Calculated properties

Calculations on Pb2SeSO6 in Pm ((010) in-plane biaxial strain of +2%) with DFT (PBEsol) yield a volume of 15 Å³/atom.
Calculations on NbW3Si8 in Cmmm with DFT (PBEsol) yield a lattice constant a of 4.549 Å, a lattice constant b of 7.903 Å, a lattice constant c of 9.089 Å, a density of 8.833 g/cm³ and a mean distance to the nearest neighbour of 2.616 Å.